Task: estimate the SevenNet-0+D3(BJ) (machine-learned potential) result for a neutral Se interstitial (Se(i)) in monoclinic Sn2SSe2Te in C2/m, #12 (24-atom host supercell, chemical potentials taken from the elemental phases).
Answer: defect formation energy 0.3 eV

Q: What does MACE-MPA-0 (machine-learned potential) give for neutral antisite Zn on the Au sublattice (ZnAu) in tetragonal Au4Zn3In in P4/mmm, #123 (32-atom host supercell, chemical potentials taken from the elemental phases)?
A: The defect formation energy is 0.3 eV.

Task: estimate the MACE-MPA-0 (machine-learned potential) result for a neutral Ti vacancy (12-fold site) in Ti5Co in P63/mmc (36-atom cell, Ti-rich).
Answer: defect formation energy 1.4 eV

Q: What does OFR2 give for neutral antisite Ru on the Ti sublattice (RuTi) (8-fold site) in tetragonal Ti3TaRu2 in P4/mmm, #123 (24-atom host supercell, chemical potentials taken from the elemental phases) (remark: doubtful: it includes the strain energy of another functional's geometry)?
A: The defect formation energy is 2.8 eV.

Task: estimate the PET-OMat-S (machine-learned potential) result for a neutral Rh vacancy (VRh) in tetragonal Mg2RhAu4 in I4/mmm, #139 (28-atom host supercell, chemical potentials taken from the elemental phases).
Answer: defect formation energy 1.3 eV

Task: estimate the PET-OMat-S (machine-learned potential) result for a neutral Hf vacancy (site 4 of 4) in Hf8CN7 in P2/m (32-atom cell, from the pure elements).
Answer: defect formation energy 4.5 eV

Q: What does vdW-DF give for a neutral Ge vacancy (VGe) (site 2 of 2) in rhombohedral Ge2BiGaTe5 in R3m, #160 (36-atom host supercell, chemical potentials taken from the elemental phases) (remark: doubtful: it includes the strain energy of another functional's geometry)?
A: The defect formation energy is 0.2 eV.

Task: estimate the PBEsol result for a neutral K vacancy (VK) in tetragonal RbKCd2As2 in P4mm, #99 (24-atom host supercell, chemical potentials taken from the elemental phases).
Answer: defect formation energy 1.5 eV

Task: estimate the r2SCAN+D3(BJ) result for a neutral P vacancy (VP) in a sheet of silicon phosphide (SiP) (P-rich limit, 64-atom supercell) (remark: doubtful).
Answer: defect formation energy 3.1 eV

Q: What does vdW-DF-cx give for a neutral In vacancy (VIn) (site 2 of 5) in orthorhombic In8N3As5 in Pmm2, #25 (32-atom host supercell, chemical potentials taken from the elemental phases) (remark: doubtful: it includes the strain energy of another functional's geometry)?
A: The defect formation energy is 3.4 eV.

Task: estimate the HSE06 result for a neutral Ca vacancy (VCa) in tetragonal CaMnNiP2 in I-4m2, #119 (25-atom host supercell, chemical potentials taken from the elemental phases) (remark: doubtful: it includes the strain energy of another functional's geometry).
Answer: defect formation energy 2.9 eV

Q: What does PET-OMat-S (machine-learned potential) give for a neutral Ti-on-Pt antisite (next to 6 Ni, 2 Pt and 4 Ti) in Ti2Pt3Ni3 in Pmmm (32-atom cell, from the pure elements)?
A: The defect formation energy is 1.2 eV.